{"compound": "Mo at the coincidence interface of Ru(0001) with bcc Ta(110)", "system": "substituting on the most compressed Ru site, one solute atom per 0.76 nm², matched at 6:5 surface cells, rotated by 19.5°, Ta strained by 0.2% and -1.8%", "method": "DFT-r2SCAN", "remark": "not checked against measurements; an idealized interface, with no sites tried inside the Ta", "energy change on moving the solute from a substitutional site in bulk Ru to the segregation site [eV]": 0.00}
{"compound": "Ta at the Σ7 (21-30)[0001] symmetric tilt grain boundary in hcp Ru", "system": "substituting on the most open Ru site, one solute atom per 0.61 nm²", "method": "DFT-r2SCAN", "remark": "this method missed its lab check", "energy change on moving the solute from a substitutional site in bulk Ru to the segregation site [eV]": -1.02}
{"compound": "Si at the coincidence interface of Ru(0001) with β-Si3N4(0001)", "system": "one solute atom per 1.58 nm², matched at 25:3 surface cells, rotated by 30°, Si3N4 strained by 2.6% and 2.6%", "method": "RPBE", "remark": "not checked against measurements; an idealized interface, with no sites tried inside the Si3N4", "E_seg at the most favorable segregation site, relative to a substitutional site in bulk Ru (negative if bound) [eV]": -1.04}
{"compound": "Al at the Ru/TiN coincidence phase boundary, (0001) plane of Ru against the Ti-terminated (111) plane of TiN", "system": "one solute atom per 1.01 nm², matched at 16:13 surface cells, rotated by 13.9°, TiN strained by 0.3% and 0.3%", "method": "DFT-r2SCAN", "remark": "not checked against measurements; an idealized interface, with no sites tried inside the TiN", "E_seg at the most favorable segregation site, relative to a substitutional site in bulk Ru (negative if bound) [eV]": -0.28}